Compound; Case; Method; Remark; Free energy of the pre-reaction complex with respect to the isolated reactants at 25 °C [kJ mol⁻¹]; First-TS Gibbs energy measured from the separated reactants, Ge-F forms, Ge-Ge breaks and 2 H transfers, 25 °C [kJ mol⁻¹]; Gibbs free energy of the intermediate (bond cleaved, new group on the central atom) relative to the separated reactants at 25 °C [kJ mol⁻¹]; G(TS2) − G(separated reactants) for H transfer at 25 °C [kJ mol⁻¹]; ΔG_PC relative to isolated reactants (T = 25 °C) [kJ mol⁻¹]
Ge–Ge bond scission in GeH2(OH)-GeH3 (Ge cluster model) by aqueous HF2⁻ in the presence of NH4⁺; 3 further explicit waters, etchant at 1 mol/L, its parts already together, direct path with no adduct; LC-ωPBE-D3(BJ)/SMD//B3LYP-D4; this method missed its lab check; 22.5; 148.5; 140.3; 133.0; 2.6